First-principles data

In3BP4 (space group Pmm2) was studied in DFT-HSE06, where its calculated band gap equals 1.1 eV.
Within r2SCAN+SOC, a neutral tin vacancy defect (Vac_Sn) (12-fold site) in Sn7Pd4Sr3 (space group P-1) (28-atom cell, from the pure elements) (remark: doubtful: it includes the strain energy of another functional's geometry) is found to have a defect formation energy of 0.9 eV.